Computed values

| formula | system | theory | remark | result |
|---|---|---|---|---|
| Te impurity at the Σ5 (310)[001] symmetric tilt grain boundary in face-centered cubic Cu | one solute atom per 0.81 nm² | DFT (PBEsol) | only its sign in r2SCAN was checked against measurements | Rice-Wang change in cleavage work per impurity atom (negative when embrittling), impurity at its minimum-energy site on either cleaved surface -1.96 eV |
| Ru at the Σ5 (001) twist grain boundary in bcc Mo | one solute atom per 0.99 nm² | DFT (PBEsol) | only its sign in r2SCAN was checked against measurements | Rice-Wang change in cleavage work per impurity atom (negative when embrittling), impurity at its minimum-energy site on either cleaved surface 0.05 eV |
| Sc at the (10-12)[1-210] symmetric tilt grain boundary in hcp Ru | one solute atom per 0.69 nm² | DFT (r2SCAN) | only its sign was checked against measurements | Rice-Wang strengthening energy per solute atom (positive = strengthening, negative = embrittling), solute left at its as-cleaved site -0.32 eV; segregation-induced change in ideal work of fracture per unit area, solute staying at its as-cleaved site -0.07 J m⁻² |